First-principles data

Ca2Co2AgAuGe4 in C222 by DFT-HSE06 (remark: not the ground state; doubtful) → excess enthalpy over a mechanical mixture of I-4m2 CaCoAuGe2 and I-4m2 CaCoAgGe2 -0.475 meV atom⁻¹